## a-In–Ga–Zn–O with cation ratio In:Ga:Zn = 3:1:1, O atom (neighbours In at 2.15 Å (which has 5 O), In at 2.25 Å (6 O), In at 2.27 Å (6 O), In at 2.52 Å (6 O); 2.76 Å from the defect) at interstitial H (charge -1; as H on metal; nearest metals Zn at 1.7 Å, In at 1.9 Å, In at 3.0 Å, In at 3.3 Å and Ga at 3.4 Å)
DFT-r2SCAN results
remark: not checked against measurements; a learned potential made the glass; usually not the lowest form at this charge; without the cell's charged background, about 0.2 eV higher per unit of positive charge; with the core hole its sign may differ
initial-state O 1s core-level shift (CLS) from the mean O binding energy in the defect-free film: -0.61 eV
initial-state ΔBE(O 1s) vs. the same atom without the defect: -0.49 eV

## quartz (silica) (P3$_{2}$21), Sc$_{Si}$, in its lowest form at each charge
DFT-HSE06 results
remark: the supercell may bias an open shell's anisotropy; not checked against measurements
algebraically smallest eigenvalue of P$_{ij}$, the elastic dipole tensor, in the 0 charge state (positive if the crystal expands): 1.1 eV
middle principal value of the elastic dipole tensor P$_{ij}$ at q = 0 (positive = expands the crystal): 2.7 eV
largest principal value of the elastic dipole tensor in charge state 0 (positive for lattice expansion): 9.8 eV

## one Cu atom on a free-standing trigonal-prismatic (1H) WSe$_{2}$ monolayer with two adjacent Se top-bottom pairs missing, where it lands, in a periodic sheet of 77 atoms
r²SCAN+rVV10 results
HOMO level, with the atom-side vacuum level as zero: -5.00 eV
LUMO energy relative to the vacuum level on the atom's side: -4.60 eV

## alpha-alumina (R$\bar{3}$c), Ba$_{Al}$, charge -1, Ba relaxed off the site
PBEsol (partly with r²SCAN force constants) + T-matrix results
remark: not checked against measurements; the defect's scattering is probably a little low; a weak resonance can come from the cell's size
phonon-scattering resonance frequency f$_{res}$: 3.7 THz

## chlorine substituting for oxygen in amorphous indium zinc oxide with In:Zn = 1:2, at an O site originally bonded to Zn at 1.95 Å, Zn at 2.03 Å, In at 2.12 Å, In at 2.51 Å, Fermi level at the conduction band minimum, against ½Cl2 and ½O2
DFT-HSE06 results
remark: a learned potential made the glass; not checked against measurements; one site in one model
charged-state formation energy (q = +1): 0.72 eV

## free pair of neutral gallium and tantalum atoms, lowest electronic state found, spin-unrestricted
scalar-relativistic r²SCAN results
number of unpaired electrons (n$_{α}$ − n$_{β}$) at r = 0.35 Å: 2
number of unpaired electrons (n$_{α}$ − n$_{β}$) at r = 0.4 Å: 0.00
number of unpaired electrons (n$_{α}$ − n$_{β}$) at r = 0.45 Å: 0.00
number of unpaired electrons (n$_{α}$ − n$_{β}$) at r = 0.5 Å: 0.00
number of unpaired electrons (n$_{α}$ − n$_{β}$) at r = 0.6 Å: 2
number of unpaired electrons (n$_{α}$ − n$_{β}$) at r = 0.7 Å: 2

## gaseous Cu(hfac)(vtms), name: (hexafluoroacetylacetonato)(vinyltrimethylsilane)copper
ωB97M-V without VV10//ωB97X-D3(BJ) results
electric dipole moment: 3.88 D

## amorphous In-Ga-Zn oxide (In:Ga:Zn = 1:3:6), Ga atom (bonded to 5 O; 2.79 Å from the defect) at interstitial H (charge -1; as a hydroxyl; nearest metals Zn at 2.5 Å, Zn at 2.6 Å, Zn at 2.7 Å, Ga at 2.8 Å and Ga at 2.8 Å)
HSE06 on r²SCAN geometries results
remark: such values missed their lab check; a learned potential made the glass; metals trap two of the electrons, and in HSE06 such forms are almost never as stable as charge +1
⁷¹Ga quadrupole coupling constant (C_Q): -13.9 MHz

## NiCl$_{2}$(10$\bar{1}$4) surface, ligand transfer Cl* + CF3COOH → CF3COO* + HCl, which hands CF3COO to a top Ni atom (originally bonded to 5 Cl), 1.44 nm² cell
RPBE//r²SCAN+rVV10 results
remark: not checked against measurements
adsorption energy of the unreacted molecule (negative = exothermic): -0.21 eV
reaction energy ΔE = E(separated products) − E(separated reactants): 0.68 eV
final-state energy before desorption, relative to the separated reactants: 0.91 eV
energy of the desorbed gaseous product relative to its adsorbed state: -0.24 eV
E$_{rxn}$ for the most stable form of the surface found, isolated reactants to isolated products: 0.78 eV

## [Cu(C$_{2}$H$_{2}$N$_{3}$)(H$_{2}$O)$_{4}$]+ (solvent: water), square pyramidal, doublet, ligand bound by 1 ring N; ligand, in any protonation state: 1,2,3-triazole
ωB97M-V/SMD//B3LYP-D4 with no outer waters results
WBI between Cu and the donor N atom in the ligand ring: 0.31
minimum Cu–water Wiberg bond order: 0.07
maximum Cu–OH₂ Wiberg bond index: 0.17

## gas-phase ion-pair formation e⁻ + SnH2(OMe)2 → SnH2(OMe)⁻ + OCH3⁺ (rearranged) + e⁻
PBE0-D3(BJ)//ωB97X-D3(BJ) results
remark: not checked against measurements
minimum energy thermochemically required for the reaction at 0 K: 8.37 eV

## a-In–Ga–Zn–O with cation ratio In:Ga:Zn = 2:1:3, Zn atom (bonded to 5 O; 3.02 Å from the defect) at an O vacancy holding one H (charge +1; as H on metal; the missing O was bonded to 1 In and 2 Zn; nearest metals Zn at 2.0 Å, Zn at 2.2 Å, In at 2.5 Å, Zn at 3.0 Å and In at 3.1 Å)
LAK on r²SCAN geometries results
remark: such values missed their lab check; a learned potential made the glass
C_Q (e²qQ/h) of ⁶⁷Zn: -21.1 MHz

## GeAsSe (Pnna), N$_{Se}$
DD-RSH-CAM results
d$_{NN}$(N–Ge) at q = +1: 1.90 Å
off-center distance of the N dopant, charge state +1: 1.37 Å
d$_{NN}$(N–Ge) at q = 0: 1.84 Å
off-center distance of the N dopant, charge state 0: 0.69 Å
d$_{NN}$(N–Ge) at q = -1: 1.80 Å
off-center distance of the N dopant, charge state -1: 0.50 Å

## the gas-phase reaction Ru(C2H5)Cp(CO) + Si(OH)3(Si(OH)3) → Ru(Si(OH)3)2(C2H5)Cp(CO), second reactant: a molecular model of an oxygen vacancy, which is an Si-Si bond; surface modeled: silica
ωB97X-D3(BJ) results
Hirshfeld stockholder charge of the first reactant's ruthenium atom: 0.29 e
Si-Si bond length (reacting bond, second reactant): 2.32 Å
Mayer bond order of the reacting Si–Si bond in the second reactant: 0.88
Hirshfeld atomic charge of Si at the reaction center in reactant 2: 0.42 e

## AuCu3-type In$_{3}$Sc, r2SCAN structure
DFT-PBEsol results
ρλ at constant λ: 10.8 ×10⁻¹⁶ Ω m²

## [AlBr(H$_{2}$O)$_{5}$]²⁺(aq), octahedral, singlet
B3LYP-D4/C-PCM with no outer waters results
highest harmonic vibrational frequency: 3808 cm^-1

## gaseous Zn(NHMe), name: (methylamido)zinc
B2GP-PLYP-D3(BJ)//ωB97X-D3(BJ) results
remark: not checked against measurements
ionisation energy (vertical): 7.91 eV
vertical electron affinity (VEA): 1.06 eV
adiabatic electron affinity: 1.20 eV
VDE (anion): 1.38 eV

## gaseous IrOI, name: iodooxoiridium
CCSD(T)//ωB97X-D3(BJ) results
remark: not checked against measurements; a ground state's spin is unsure; probably a little low, as the bonds to iodine come out too short
vertical electron affinity (VEA): 2.43 eV

## Sr and Hf co-doped wurtzite GaN (12.5% and 12.5% of cation sites, respectively), stress-free, one quasi-random Ga36Sr6Hf6N48 cell
r²SCAN+rVV10 results
mean Z*$_{⊥}$(Ga), perpendicular to c: 2.72 e
mean BEC of Ga along c: 2.81 e
mean Z*$_{⊥}$(Hf), perpendicular to c: 3.48 e
mean BEC of Hf along c: 3.88 e
mean Z*$_{⊥}$(Sr), perpendicular to c: 2.30 e
mean BEC of Sr along c: 2.33 e

## the gas-phase dissociative ionization e⁻ + TaCl5(py) → TaCl4(py) + Cl⁺ + 2 e⁻, py: pyridine
r²SCAN-D4//ωB97X-D3(BJ) results
remark: not checked against measurements
minimum energy thermochemically required for the reaction at 0 K: 16.94 eV

## OH-terminated amorphous Ta$_{2}$O$_{5}$ (4.7 OH nm⁻²), reaction [C4H9O3P]H* + MoCl5 → [C4H9O3P]MoCl4* + HCl at a full inhibitor layer of butylphosphonic acid (bound by BuPO3H2 + OH* → PC4H10O3* + H2O; 4.7 per nm²), less one molecule per cell,, 1.27 nm² cell, gas at 10 Pa
transition-state theory on optB88-vdW//r²SCAN+rVV10 results
remark: not checked against measurements; from a constrained structure, not a true saddle; one patch of a glass that a learned potential made; the products lie above the transition state; the reference layer relaxed to a lower form; the slab has a lower form; with estimated vibrations
Arrhenius activation energy of the surface reaction starting from the adsorbed state at 400 °C: 0.47 eV
log10 of the rate constant from the adsorbed state in s⁻¹ at 400 °C: 9.7
log10 of the probability of reaction per gas-surface collision at 400 °C: -0.1

## bare α-MoO3(010), ligand transfer O* + SOCl2 → O-SOCl* + Cl*, which hands Cl to a top Mo atom (originally bonded to 6 O), 1.29 nm² cell
r²SCAN+rVV10 results
remark: not checked against measurements; the slab may be too thin
adsorption energy of the unreacted molecule (negative = exothermic): -0.29 eV
reaction energy from the separated reactants to the product: 1.19 eV

## Mo(PF$_{3}$)$_{2}$* → Mo(PF$_{3}$)* + PF$_{3}$* on the Si-terminated (10$\bar{1}$1) surface of hexagonal MoSi$_{2}$
RPBE//rev-vdW-DF2 results
remark: only an estimate, as no saddle converged
activation barrier relative to the adsorbed reactant: 1.36 eV

## clean Cu(111), (cyclopentadienyl)tris(dimethylamido)hafnium adsorbed on a full inhibitor layer of hexanethiol (bound by HexSH → C6H13S* + ½ H2; 6.1 per nm²), less one molecule per cell,, 1.48 nm² cell
transition-state theory on optB88-vdW//r²SCAN+rVV10 results
remark: not checked against measurements; with estimated vibrations
lg(k$_{des}$/s⁻¹), molecular desorption, T = 150 °C: 10.5
lg(k$_{des}$/s⁻¹), molecular desorption, T = 250 °C: 12.2